Computed values

Within rev-vdW-DF2, the reaction Ru(EtCp)(dmpd)* + O* → Ru(CH3C(CH2)CHC(CH2)CH2)(EtCp)* + OH* on Ru(10-15) precovered with 5.9 O per nm² (1.69 nm² cell, dmpd: 2,4-dimethylpentadienyl) (remark: the barrier may be far too high, as the path may not begin at the reactant's lowest pose; the layer rearranges into a higher form than its reference, and a lower one may exist; the search may have missed a lower arrangement of the layer) is found to have a d(C–H) at the transition state for the bond being cleaved of 1.63 Å, a length of the forming H-O bond in the transition state of 1.08 Å, a TS imaginary mode frequency with a frozen slab (absolute value) of 428 cm^-1, a transition-state net Bader charge of the adsorbate of -1.05 e and a zero-point energy correction to the forward activation energy of -0.22 eV.